Be1 Sc1 Si1 in P6̄m2 by r2SCAN => volumetric mass density 3.01 g/cc, formation energy ΔEcp relative to the most competing phases -23 meV atom⁻¹, E_coh 4.79 eV/atom, density of states at the Fermi energy 0.37 per eV per atom